{"compound": "CsHg2P", "space_group": "I4_1/amd, tetragonal", "method": "HSE06", "calculated band gap [eV]": 0.00}
{"compound": "In12C2P3N", "space_group": "P1, triclinic", "method": "HSE06", "N(E) within ~0.4 eV of EF [states/eV per atom]": 0.217}